First-principles data

With DFT (r2SCAN), we obtain for InS (indium monosulfide) (space group No. 58) (+1.5% uniaxial strain along [001]) a hole mass (harmonic mean over directions) of 0.547 m_e, an energy relative to the unstrained cell of 1.076 meV/atom and a uniaxial stress, positive in tension of 0.922 GPa.